DFT results

the reaction C2H5* → CH3CH* + H* on Mo(111) by rev-vdW-DF2 -> d$_{TS}$(C-H), breaking bond 1.74 Å, rigid-slab imaginary frequency at the first-order saddle point, given as a positive number 655 cm-1, q$_{ads}$(TS), net Bader charge -0.78 e, zero-point vibrational energy correction to the forward reaction barrier -0.13 eV
conversion of adsorbed CH$_2$C(CH)O and adsorbed oxygen into adsorbed CH$_2$C(C)O and adsorbed OH on Ru(10$\bar{1}$1) by rev-vdW-DF2 -> d$_{TS}$(C-H), breaking bond 1.40 Å, transition-state H–O distance for the bond being formed 1.22 Å, rigid-slab imaginary frequency at the first-order saddle point, given as a positive number 1398 cm-1, q$_{ads}$(TS), net Bader charge -1.57 e, zero-point vibrational energy correction to the forward reaction barrier -0.13 eV
elementary step CH$_2$CH$_2$OH* + * → CHCH$_2$OH* + H* on Ir(111) by rev-vdW-DF2 -> d$_{TS}$(C-H), breaking bond 1.47 Å, rigid-slab imaginary frequency at the first-order saddle point, given as a positive number 663 cm-1, q$_{ads}$(TS), net Bader charge -0.08 e, zero-point vibrational energy correction to the forward reaction barrier -0.14 eV
elementary step CH$_3$CHCHCH$_2$* + * → CH$_2$CHCHCH$_2$* + H* on Rh(211) by rev-vdW-DF2 -> d$_{TS}$(C-H), breaking bond 1.39 Å, rigid-slab imaginary frequency at the first-order saddle point, given as a positive number 474 cm-1, q$_{ads}$(TS), net Bader charge -0.08 e, zero-point vibrational energy correction to the forward reaction barrier -0.11 eV